We ran HSE06 on r2SCAN geometries on an O atom (bonded to 2 In, 1 Ga and 1 Zn; 2.84 Å from the defect) at an O vacancy holding two H (charge 0; as two H on metals; the missing O was bonded to 2 Ga and 1 Zn; nearest metals Ga at 1.9 Å, Zn at 2.1 Å, Ga at 2.2 Å, In at 3.4 Å and Ga at 3.7 Å) in InGaZnO4 (amorphous, low density, 5.24 g/cm³) (remark: such values missed their lab check; a learned potential made the glass) and found that its ¹⁷O NMR quadrupolar coupling parameter C_Q is -1.85 MHz.